SrFe2OS2 [Pmmn]
functional: r²SCAN
density: 4.13 g/cm³
energy above competing phases: -6 meV/atom
cohesive energy: 4.80 eV/atom

DyIr2AlSi [P4/nmm]
functional: GGA-PBE
density: 11.54 g/cm³
energy above competing phases: -26 meV/atom
states at Fermi level: 0.48 per eV per atom

LiRh2As (lithium rhodium arsenide) [Fm-3m]
functional: r²SCAN
density: 9.41 g/cm³
energy above competing phases: -36 meV/atom
cohesive energy: 4.40 eV/atom
states at Fermi level: 0.35 per eV per atom

FeCl3 [Cm]
functional: r²SCAN+rVV10
density: 2.86 g/cm³
energy above competing phases: 46 meV/atom
cohesive energy: 3.32 eV/atom
experiment: FeCl3 (R-3): density = 2.898 g/cm³ (298 K), cohesive energy = 3.05 eV per atom (heats of formation)

Sn3WO6 (tin tungsten oxide) [R3m]
functional: r²SCAN
density: 5.80 g/cm³
energy above competing phases: 138 meV/atom
cohesive energy: 5.12 eV/atom

Ti2CoNi [Fm-3m]
functional: r²SCAN
density: 6.61 g/cm³
energy above competing phases: 49 meV/atom
cohesive energy: 5.04 eV/atom
states at Fermi level: 0.79 per eV per atom

α-BeI2 [Ibam]
functional: r²SCAN+rVV10
density: 4.28 g/cm³
energy above competing phases: 13 meV/atom
cohesive energy: 2.90 eV/atom
experiment: density = 4.325 g/cm³ (orthorhombic, 298 K); BeI2 (phase not stated): cohesive energy = 2.52 eV per atom (heats of formation)

CrSi2 (chromium silicide) [Cccm], spin-unpolarized
functional: r²SCAN
density: 5.17 g/cm³
cohesive energy: 4.52 eV/atom
experiment: CrSi2 (C40, P6222): density = 4910 kg/m³

RbGdO2 (rubidium gadolinium oxide) [R-3m]
functional: GGA-PBE
density: 6.29 g/cm³
energy above competing phases: -82 meV/atom
cohesive energy: 5.30 eV/atom

K3Ni4F12 [Im-3m]
functional: r²SCAN
density: 3.95 g/cm³
energy above competing phases: 19 meV/atom
cohesive energy: 4.17 eV/atom
states at Fermi level: 0.89 per eV per atom

TlVO3 (thallium vanadium oxide) [Pbcm]
functional: r²SCAN+rVV10
density: 6.25 g/cm³
energy above competing phases: 5 meV/atom
cohesive energy: 5.28 eV/atom
experiment: density = 6.09 g/cm³ (290 K)

intermetallic ReTc3 [P63/mmc]
functional: r²SCAN
density: 13.91 g/cm³
energy above competing phases: 4 meV/atom
cohesive energy: 6.58 eV/atom
states at Fermi level: 0.90 per eV per atom

KBiO3 (potassium bismuth oxide) [R-3]
functional: GGA-PBE
density: 5.49 g/cm³
cohesive energy: 3.72 eV/atom

intermetallic Y3In [Pm-3m], spin-unpolarized
functional: GGA-PBE
density: 5.50 g/cm³
cohesive energy: 4.00 eV/atom
states at Fermi level: 1.54 per eV per atom

Ba2Fe2O5 [C2/m]
functional: r²SCAN+U
density: 5.62 g/cm³

CuAl2-type Fe2B
functional: r²SCAN
density: 7.41 g/cm³
cohesive energy: 5.42 eV/atom
states at Fermi level: 0.501 per eV per atom
experiment: density = 7.34 g/cm³ (tetragonal)

CsAlI4 (cesium aluminum iodide) [I41/a]
functional: GGA-PBE
density: 3.44 g/cm³
energy above competing phases: 28 meV/atom
cohesive energy: 2.59 eV/atom

NiZr3S6 [R-3]
functional: r²SCAN
density: 4.42 g/cm³
energy above competing phases: 61 meV/atom
cohesive energy: 5.52 eV/atom
states at Fermi level: 0.34 per eV per atom

CsMnTiBr6 (cesium manganese titanium bromide) [P3m1]
functional: r²SCAN+U+rVV10
density: 3.81 g/cm³
energy above competing phases: 42 meV/atom

Tl3VO4 [Pmn21]
functional: r²SCAN
density: 7.68 g/cm³
energy above competing phases: 11 meV/atom
cohesive energy: 4.44 eV/atom

Na2Tl4(CO3)3 [Cm]
functional: r²SCAN
density: 5.80 g/cm³

LiLa2FeO6 (lithium lanthanum iron oxide) [R-3]
functional: r²SCAN+U
density: 6.43 g/cm³
energy above competing phases: -28 meV/atom

HfNi2Si3 (hafnium nickel silicide) [I4/mmm]
functional: r²SCAN
density: 7.65 g/cm³
energy above competing phases: -4 meV/atom
cohesive energy: 5.61 eV/atom
states at Fermi level: 0.30 per eV per atom

intermetallic LaAu2 [P6/mmm]
functional: GGA-PBE
density: 11.96 g/cm³
cohesive energy: 4.26 eV/atom
states at Fermi level: 0.80 per eV per atom

RbSbAsF7 [P1]
functional: r²SCAN+D3
density: 3.89 g/cm³
energy above competing phases: 22 meV/atom

V4Si2O11 [P-1]
functional: r²SCAN+U
density: 4.13 g/cm³
energy above competing phases: 45 meV/atom

Na3Pu2F12 (sodium plutonium fluoride) [P1]
functional: r²SCAN
density: 5.88 g/cm³
energy above competing phases: 41 meV/atom
cohesive energy: 4.61 eV/atom

Na2LiCuTe2 (sodium lithium copper telluride) [R3m]
functional: r²SCAN
density: 4.03 g/cm³
energy above competing phases: 124 meV/atom
cohesive energy: 2.80 eV/atom

BaPt5Ge3 (barium platinum germanide) [Cmcm]
functional: r²SCAN
density: 13.01 g/cm³
energy above competing phases: -49 meV/atom
cohesive energy: 5.36 eV/atom
states at Fermi level: 0.38 per eV per atom

MnSb2F12 [R-3]
functional: r²SCAN+U
density: 4.10 g/cm³

Ca2LuI6 (calcium lutetium iodide) [P2/m]
functional: r²SCAN+rVV10
density: 4.86 g/cm³
energy above competing phases: 60 meV/atom
cohesive energy: 3.60 eV/atom
states at Fermi level: 0.00 per eV per atom

Rb2OsNbO6 (rubidium osmium niobium oxide) [R-3m]
functional: r²SCAN
density: 6.41 g/cm³
cohesive energy: 5.33 eV/atom